## Y2NbVO8 (space group I-4m2)
WC results
remark: doubtful: it includes the strain energy of another functional's geometry
ΔE_mix vs. I41/amd YVO₄ and I41/amd YNbO₄: 0.758 meV per atom